Computed values

Si(111):H, reaction GeCl2(g) + H* → GeHCl2* (insertion in a surface bond) at a surface Si atom, lateral cell area of 1.15 nm² by r2SCAN+rVV10 => Ge-Si distance at the transition state (a bond that the reaction forms) 2.44 Å, Ge-H distance at the transition state (a bond that the reaction forms) 1.72 Å, Si-H distance at the transition state (a bond that the reaction breaks) 1.92 Å, lower bound on the transition state's imaginary frequency 272 cm-1